{"compound": "O4 Sn3 Zn1", "space_group": "P4mm, #99", "method": "optB88-vdW", "computed minimum direct energy gap [eV]": 1.857}